Simulation summary

Br1 In1 O4 P2 (P4/mmm) by DFT (r2SCAN) → atomic volume 13.1 A^3/atom
Bi1 Cu1 O1 Te1 (P4/nmm) by HSEsol+SOC → atomic volume 18.9 A^3/atom
MgTiAg4 (Cmmm) by HSE03 → atomic volume 17.4 A^3/atom
Ca-Pd-Cd compound Ca2Pd2Cd (Immm) by r²SCAN+D3(BJ)-ATM → atomic volume 22.3 A^3/atom
Al1 Cd1 Ga1 Se3 Te1 (P1) by BEEF-vdW → atomic volume 29.1 A^3/atom
Mg2C3 (C2/m) by DFT (LDA) → atomic volume 10.5 A^3/atom
CsK3Au2As2 (Pm) by MACE-MPA-0 (machine-learned potential) → atomic volume 32.8 A^3/atom
scandium indium aluminum nitride ScInAl2N4 (P2/m) by DFT-PBEsol → atomic volume 10.1 A^3/atom
V2Ni2PtPd (Pmm2), -1% biaxial strain in the (100) plane by DFT (r2SCAN) → atomic volume 12.6 A^3/atom
Ge2 La1 Mn2 N1 (Cmmm), -1% isotropic strain within the (001) plane by PET-OMat-S (machine-learned potential) → atomic volume 15.7 A^3/atom
Ti-Al compound TiAl (P4/mmm) by DFT-PBEsol → atomic volume 16.4 A^3/atom
Pb4 S1 Se2 Te1 (P2/m), +0.8% isotropic strain within the (001) plane by GFN1-xTB (tight binding) → atomic volume 26.4 A^3/atom